Calculated properties

Within r2SCAN with HSE06 band edges, the O_i defect in zinc-blende Ge0.5Si0.5 (with the pure elements as reservoirs) (remark: a lower state may be missing; not checked against measurements) is found to have a ΔH_f (E_F = E_VBM + E_g/2) of -1.98 eV and a most stable charge state with the Fermi level at midgap of 0.00 e.
Within r2SCAN+rVV10//rev-vdW-DF2, CCHCHCHCHC adsorbed on Mo(110) (remark: the same calculation in rev-vdW-DF2 missed its lab check) is found to have an E_form using CH4 gas and H2 gas as references of 5.14 eV.